| Crystal | Case | Method | Remark | Result |
|---|---|---|---|---|
| 4H-SiC | W dopant on a C site (W_{C}), Wyckoff 2b site, 4-fold coordinated by Si, mean neighbour distance 1.88 Å | DFT-HSE06 | - | distance from the W atom to its nearest neighbour, C (charge +3) 2.16 Å; displacement of the W atom from the lattice site (charge +3) 1.60 Å; distance from the W atom to its nearest neighbour, C (charge +2) 2.21 Å; displacement of the W atom from the lattice site (charge +2) 1.54 Å; distance from the W atom to its nearest neighbour, Si (charge +1) 2.22 Å; displacement of the W atom from the lattice site (charge +1) 1.10 Å |
| alpha-Al2O3 | C dopant on an O site (C_{O}), charge state +4, C relaxed off-center, resembling an interstitial–vacancy pair | DFT-r2SCAN | - | on-site force constant of C (softest direction) 11.1 eV/Å²; on-site force constant of C (intermediate direction) 41.3 eV/Å²; on-site force constant of C (stiffest direction) 42.7 eV/Å² |
| 6-cation-layer α-Ga2O3(0001) slab (corundum, R-3c) in vacuum | indexed in a 5.0 × 5.0 × 13.4 Å basis, double-sided H2O adsorption, 2 per side per 22 Å² cell | r2SCAN+rVV10 | not checked against measurements | change from the bulk in the spacing between cation layers 1 and 2 (counted from the surface, mean of both faces) -8.8 %; change from the bulk in the spacing between cation layers 2 and 3 (counted from the surface, mean of both faces) 2.4 %; change from the bulk in the spacing between cation layers 3 and 4 (counted from the surface, mean of both faces) -0.2 % |
| YAG (Y3Al5O12) | Ta dopant on an Al site (Ta_{Al}), 16a site, 6-fold coordinated by O, average neighbour distance 1.92 Å, at the chemical potentials giving the lowest formation energy, μ_Ta = 0 eV and μ_Al = -1.49 eV referenced to the elements | r2SCAN with HSE06 band edges | not checked against measurements | formation energy with Fermi level at valence band top (charge +2) -7.42 eV; formation energy with Fermi level at valence band top (charge +1) -2.71 eV; formation energy with Fermi level at valence band top (charge 0) 2.77 eV; formation energy with Fermi level at valence band top (charge -1) 8.52 eV; formation energy with Fermi level at valence band top (charge -2) 15.26 eV; formation energy with Fermi level in mid gap -1.17 eV |
| an O vacancy with added 2 H near the interface of amorphous HfO2 on amorphous InGaZn4O7 | 1.8 Å into the amorphous InGaZn4O7 from interface 1 | DFT-r2SCAN | one site in one model; a lower structure may be missing; the passivant doesn't stay bonded at the defect; not checked against measurements | binding energy (positive if bound) relative to 2 separate atoms of interstitial H 5.8 Å into the amorphous InGaZn4O7 (Fermi level at the VBM of amorphous InGaZn4O7) 0.79 eV; binding energy (positive if bound) relative to 2 separate atoms of interstitial H 5.8 Å into the amorphous InGaZn4O7 (Fermi level at the CBM of amorphous InGaZn4O7) 0.79 eV |
| c-Si | B–Ni complex (B_{Si}–Ni_{i}), most stable geometry for each charge state | DD-r2SCAN | - | relaxation volume (charge 0) -12.8 Å³; slope of the formation energy with tensile biaxial strain in the (001) plane (charge 0, minimum over orientations) 66 meV/%; slope of the formation energy with tensile biaxial strain in the (001) plane (charge 0, maximum over orientations) 117 meV/%; slope of the formation energy with tensile strain under uniaxial stress along [110] (charge 0, minimum over orientations) 23 meV/%; slope of the formation energy with tensile strain under uniaxial stress along [110] (charge 0, maximum over orientations) 59 meV/% |
| amorphous In-Zn oxide (In:Zn = 1:5) | O atom (bonded to 1 In and 3 Zn; 3.19 Å from the defect) at interstitial H (charge -1; as H on metal; nearest metals Zn at 1.6 Å, Zn at 1.7 Å, Zn at 2.7 Å, Zn at 2.8 Å and In at 2.8 Å) | HSE06 on r2SCAN geometries | such values missed their lab check; a learned potential made the glass; usually not the lowest form at this charge | quadrupole coupling C_Q of ¹⁷O -1.22 MHz |
| amorphous SiO2 of low density | one Kr atom, at one cell's lowest site, centred 3.49 Å from the nearest atom of the undisturbed glass, closest contact Kr to O 3.51 Å | r2SCAN on r2SCAN+rVV10 geometries | not checked against measurements; the glass is a bond-switching model | solution energy (from the free gas, negative if bound) -0.08 eV |